hafnium silicon oxynitride glass (Si/(Hf+Si) = 0.29, N/(N+O) = 0.43) by r2SCAN+rVV10 (remark: a learned potential made the glass) → mass density ρm 8.034 g/cc, elastic modulus 158.937 GPa, average cation CN 5.398, average nearest-neighbor bond length 2.041 Å, ΔE_form -2.605 eV per atom
silicon calcium oxynitride glass (Ca/(Si+Ca) = 0.33, N/(N+O) = 0.18) by r2SCAN+rVV10 (remark: a learned potential made the glass) → harmonic specific heat at 100 K 0.269 J/g·K, harmonic specific heat at 150 K 0.420 J/g·K, harmonic specific heat at 200 K 0.542 J/g·K, harmonic specific heat at 250 K 0.641 J/g·K, harmonic specific heat at room temperature 0.722 J/g·K, harmonic specific heat at 400 K 0.841 J/g·K
Si0.52La0.35Al0.13O1.76 glass by r2SCAN+rVV10 (remark: a learned potential made the glass) → ε∞ 3.01, static dielectric constant 11.4
InZnOx glass (In:Zn = 90:10) by r2SCAN+rVV10 (remark: a learned potential made the glass) → dens. 6.67 g/cc
O-Si glass (33.3 at.% Si, balance O), In substituting for Si (In_Si), mean of the individual site values by HSE06 (remark: this method missed its lab check; a learned potential made the glass; HSE06 spreads holes too much in silica) → vertical charge transition level above the VBM, charge 0 to -1 3.86 eV, unrelaxed charge transition level, energy below E_CBM, 0 → -1 in the 0 geometry 3.64 eV, vertical charge transition level above the VBM, charge -1 to 0 0.71 eV, unrelaxed charge transition level, energy below E_CBM, -1 → 0 in the -1 geometry 6.79 eV, vertical charge transition level above the VBM, charge -2 to -1 5.75 eV, unrelaxed charge transition level, energy below E_CBM, -2 → -1 in the -2 geometry 1.74 eV
Si7H3 glass (1.919 g/cc) by r2SCAN+rVV10 (remark: a learned potential made the glass) → harmonic specific heat at 100 K 0.325 J/g·K, harmonic specific heat at 150 K 0.505 J/g·K, harmonic specific heat at 200 K 0.652 J/g·K, harmonic specific heat at 250 K 0.762 J/g·K, harmonic specific heat at room temperature 0.843 J/g·K, harmonic specific heat at 400 K 0.948 J/g·K
Hf0.53Zr0.27Ti0.15Al0.05O1.98 glass by r2SCAN with HSE06's shift (remark: a learned potential made the glass) → calculated Tauc gap 4.507 eV, n(633 nm) 2.155
amorphous Si36H27B21N16 at 2.413 g/cm³ by r2SCAN+rVV10 (remark: a learned potential made the glass) → harmonic specific heat at 100 K 0.248 J/g·K, harmonic specific heat at 150 K 0.426 J/g·K, harmonic specific heat at 200 K 0.593 J/g·K, harmonic specific heat at 250 K 0.741 J/g·K, harmonic specific heat at room temperature 0.868 J/g·K, harmonic specific heat at 400 K 1.06 J/g·K
SiN glass (atomic ratio Si:N = 42.9:57.1), electrons trapped by the film itself by HSE06 (remark: this method failed its lab check in oxides; a learned potential made the glass) → standard deviation of the (0/-1) charge transition level above the VBM across sites 0.23 eV, standard deviation of the (-1/-2) charge transition level above the VBM across sites 0.29 eV, standard deviation of the (0/-2) charge transition level above the VBM across sites 0.24 eV
boron silicon oxynitride glass (Si/(B+Si) = 0.4, N/(N+O) = 0.15) by r2SCAN+rVV10 (remark: a learned potential made the glass) → mean Born effective charge of boron 2.16 e, mean Born effective charge of nitrogen -1.87 e, mean Born effective charge of oxygen -1.61 e, mean Born effective charge of silicon 3.27 e
Si-N glass (42 at.% N, balance Si, 2.467 g/cc) by r2SCAN+rVV10 (remark: a learned potential made the glass) → minimum thermal conductivity at room temperature (Cahill-Pohl model) 1.3 W/mK, Cahill–Pohl κ_min(T → ∞) 1.8 W/mK, longitudinal sound velocity 8.72 km s⁻¹, transverse acoustic velocity 5.29 km s⁻¹
O-Na-Si glass (22.2 at.% Na and 22.2 at.% Si, balance O), Ti substituting for Si (Ti_Si) by HSE06 (remark: this method failed its lab check; a learned potential made the glass; HSE06 spreads holes too much in silica; often metastable) → standard deviation of the (-1/-2) charge transition level above the VBM across sites 0.23 eV
C-Si-N glass (33 at.% Si and 17 at.% N, balance C, 2.460 g/cc) by r2SCAN+rVV10 (remark: a learned potential made the glass; this method failed its lab check; its conductivities tend to be low) → Allen–Feldman (AF) thermal conductivity at room temperature 1.16 W/mK, coefficient of thermal diffusivity at room temperature 0.613 mm²/s
Si0.47Al0.25Zn0.16La0.12O1.66 glass by r2SCAN+rVV10 (remark: a learned potential made the glass) → minimum thermal conductivity at room temperature (Cahill-Pohl model) 1.0 W/mK, Cahill–Pohl κ_min(T → ∞) 1.2 W/mK, longitudinal sound velocity 5.59 km s⁻¹, transverse acoustic velocity 3.07 km s⁻¹
Se0.7Ge0.21As0.09 glass by r2SCAN+rVV10 (remark: a learned potential made the glass) → harmonic specific heat at 100 K 0.218 J/g·K, harmonic specific heat at 150 K 0.262 J/g·K, harmonic specific heat at 200 K 0.285 J/g·K, harmonic specific heat at 250 K 0.297 J/g·K, harmonic specific heat at room temperature 0.304 J/g·K, harmonic specific heat at 400 K 0.312 J/g·K
Se-P glass (10 at.% P, balance Se) by r2SCAN+rVV10 (remark: a learned potential made the glass) → mass density ρm 4.033 g/cc, elastic modulus 12.355 GPa, average coordination number 2.103, average nearest-neighbor bond length 2.336 Å, ΔE_form 0.080 eV per atom
amorphous Ta84Zr16 oxide by r2SCAN+rVV10 (remark: a learned potential made the glass) → minimum thermal conductivity at room temperature (Cahill-Pohl model) 0.78 W/mK, Cahill–Pohl κ_min(T → ∞) 0.84 W/mK, longitudinal sound velocity 4.10 km s⁻¹, transverse acoustic velocity 2.25 km s⁻¹
Si0.81Y0.13La0.06O1.9 glass by r2SCAN+rVV10 (remark: a learned potential made the glass) → mean Born effective charge of lanthanum 3.76 e, mean Born effective charge of oxygen -1.73 e, mean Born effective charge of silicon 3.23 e, mean Born effective charge of yttrium 3.54 e
Ti0.51Al0.26Nb0.18Zr0.05O1.96 glass by r2SCAN with HSE06's shift (remark: a learned potential made the glass) → calculated Tauc gap 4.157 eV, n(633 nm) 2.184
aluminum silicon oxynitride glass (Si/(Al+Si) = 0.35, N/(N+O) = 0.24) by HSE06 (remark: a learned potential made the glass) → calculated E_gap (incl. tail states) 4.326 eV
aluminum hafnium lanthanum oxynitride glass (Hf/(Al+Hf+La) = 0.29, La/(Al+Hf+La) = 0.15, N/(N+O) = 0.13) by r2SCAN+rVV10 (remark: a learned potential made the glass) → ε∞ 3.79, static dielectric constant 15.4
O-Al-Hf glass (25 at.% Al and 12.5 at.% Hf, balance O), Nb substituting for Al (Nb_Al), mean of the individual site values by HSE06 (remark: this method failed its lab check; a learned potential made the glass) → effective correlation energy U for charge state +1 0.99 eV, effective correlation energy U for charge state 0 0.66 eV
Hf0.51Al0.49O1.75 glass by r2SCAN+rVV10 (remark: a learned potential made the glass) → minimum thermal conductivity at room temperature (Cahill-Pohl model) 1.1 W/mK, Cahill–Pohl κ_min(T → ∞) 1.3 W/mK, longitudinal sound velocity 5.69 km s⁻¹, transverse acoustic velocity 3.04 km s⁻¹
glassy Zr0.39Cu0.33Ti0.28 by r2SCAN (remark: a learned potential made the glass; some cells are partly ordered) → harmonic specific heat at 500 K 0.350 J/g·K, harmonic specific heat at 600 K 0.352 J/g·K